formula	system	theory	number of hydrogen bonds donated to the outer waters	number of hydrogen bonds accepted from the outer waters
[GaF3(OH)(H2O)2]- in aqueous media	octahedral, singlet	B3LYP-D4/C-PCM with 12 explicit outer waters	4	8